First-principles data

[r2SCAN+rVV10] Y3SnSb4 in Pm-3m (remark: doubtful: it includes the strain energy of another functional's geometry): energy relative to the composition-weighted average of SnSb and YSb in their Fm-3m forms = 72.03 meV per atom
[PET-OMAD-S (machine-learned potential)] YSn3Sb4 in Pm-3m (remark: doubtful: the cell and its end members may not have kept one structure): energy relative to the composition-weighted average of SnSb and YSb in their Fm-3m forms = 84.39 meV per atom